Computed values

Hf4InGa [P4/mcc], neutral native indium interstitial (In_i), 24-atom supercell, referenced to the pure elements
functional: OFR2
remark: doubtful: it includes the strain energy of another functional's geometry
ΔE_f: 2.8 eV

Au6Cu [P4/mmm], neutral gold vacancy defect (Vac_Au) (12-fold site), 28-atom supercell, Cu-rich conditions
functional: GGA-PBEsol
ΔE_f: 0.7 eV

Hf3ZrS5Te3 [Pm], neutral S vacancy (site 2 of 5), 24-atom cell, from the pure elements
functional: HSE06+D3(BJ)
remark: doubtful: it includes the strain energy of another functional's geometry
ΔE_f: 4.7 eV

MgNb2S4 [Pnnm], neutral antisite niobium on the magnesium sublattice (Nb_Mg), 28-atom supercell, referenced to the pure elements
functional: MACE-MPA-0+D3(BJ) (machine-learned potential)
ΔE_f: 1.4 eV

Ti6Al2N [P-3m1], neutral Al-on-Ti antisite, 27-atom cell, from the pure elements
functional: r²SCAN
ΔE_f: 0.3 eV

Ba2ZrTiO6 [P4mm], neutral Ba vacancy, 30-atom cell, from the pure elements
functional: GGA-PBEsol
remark: doubtful: it relaxed to a cell whose proportions differ from the given one's by over 8%
ΔE_f: 9.0 eV

CdZnGeO4 [Cm], neutral F interstitial, 28-atom cell, from the pure elements
functional: GAM
remark: doubtful: it includes the strain energy of another functional's geometry
ΔE_f: -0.3 eV

Ta2MoZn [P4/mmm], neutral Zn-on-Ta antisite, 32-atom cell, from the pure elements
functional: HSE
remark: doubtful: it includes the strain energy of another functional's geometry
ΔE_f: 1.3 eV

Au4FBr3 [Cmm2], neutral Au vacancy (next to 1 F), 32-atom cell, from the pure elements
functional: r²SCAN+D3(BJ)
ΔE_f: -0.1 eV

RbMnAs [P4/nmm], neutral arsenic vacancy defect (Vac_As), 24-atom supercell, referenced to the pure elements
functional: GGA-PBEsol
remark: doubtful: this method may have relaxed the cell to another structure than the given one
ΔE_f: 3.2 eV

PbCd3Se2Te2 [Pm], neutral antisite tellurium on the lead sublattice (Te_Pb), 32-atom supercell, referenced to the pure elements
functional: GGA-PBEsol
ΔE_f: 1.8 eV

MgLa2Pd2 [P4/mbm], neutral oxygen interstitial (O_i), 30-atom supercell, referenced to the pure elements
functional: r²SCAN+D3(BJ)-ATM
ΔE_f: -5.3 eV